- V₂BaKO₆ in Fm3̄m: DFT (r2SCAN) cell volume per atom 11.5 Å³ per atom
- AlWSrBaO₆ in F4̄3m: DFT (PBEsol) cell volume per atom 11.9 Å³ per atom
- In6AlSb7 in R3m: DFT (PBEsol) cell volume per atom 33.8 Å³ per atom
- AgScSe₂ in P3̄m1, pressure: 1 GPa: PET-OMAD-S (machine-learned potential) cell volume per atom 20.5 Å³ per atom